With vdW-DF-cx, we obtain for B2 CoAl (Pm-3m) a cell volume per atom of 11.5 A^3/atom.